DFT results

r2SCAN on r2SCAN+rVV10 geometries run on clean Ir(111), Cl atom (bonded to Al, and to Ir of the surface) of intact adsorbed AlMe2Cl, adsorbed at an areal density of 0.98/nm² (remark: partly dissociated, with a bond stretched by over 18%) finished: ground-state Bader charge of Cl = -0.65 e, net Bader charge of the core-ionized chlorine atom, core-hole charge included = -0.07 e, screening electrons gained by the adsorbate with the core hole (Bader count, which overstates charge transfer) = 0.51